Within RPBE at r²SCAN's lattice, B on Si's site next to Si on N's site in beta-Si3N4 [P63/m] (charge +2, C1 symmetry) is found to have an average B–N bond length over 2 bonds to the defect B of 1.454 Å.